An O atom (bonded to 1 In and 2 Ga; 3.95 Å from the defect) at interstitial H (charge +1; as a hydroxyl; nearest metals Zn at 2.4 Å, In at 2.5 Å, Zn at 2.8 Å, Zn at 2.9 Å and Ga at 3.2 Å) in underdense amorphous InGaZnO4 of density 4.75 g/cm³ was studied in r²SCAN (remark: not checked against measurements; a learned potential made the glass; includes a lasting rearrangement of the glass; without the cell's charged background, about 0.2 eV higher per unit of positive charge; with the core hole its sign may differ), where its ΔE_B(O 1s, initial state) with respect to the pristine-film O average equals 0.30 eV and its defect-induced initial-state shift in the O 1s binding energy of the same atom equals -0.03 eV.
Within r²SCAN, an O atom (bonded to 3 In; 3.19 Å from the defect) at interstitial H (charge -1; as H on metal; nearest metals Ga at 1.7 Å, In at 1.9 Å, Zn at 2.2 Å, Ga at 3.0 Å and In at 3.4 Å) in amorphous In-Ga-Zn oxide (In:Ga:Zn = 3:1:2) (remark: not checked against measurements; a learned potential made the glass; the structure isn't a minimum in HSE06; usually not the lowest form at this charge; without the cell's charged background, about 0.2 eV higher per unit of positive charge; with the core hole its sign may differ) is found to have a ΔE_B(O 1s, initial state) with respect to the pristine-film O average of -0.08 eV and a defect-induced initial-state shift in the O 1s binding energy of the same atom of 0.17 eV.